## wurtzite BeO [P6₃mc, hexagonal], Er_Be defect
r2SCAN results
distance from the Er atom to its nearest neighbour, O (charge +1): 2.01 Å
displacement of the Er atom from the lattice site (charge +1): 0.05 Å
distance from the Er atom to its nearest neighbour, O (charge 0): 2.04 Å
displacement of the Er atom from the lattice site (charge 0): 0.16 Å
distance from the Er atom to its nearest neighbour, O (charge -1): 2.03 Å
displacement of the Er atom from the lattice site (charge -1): 0.31 Å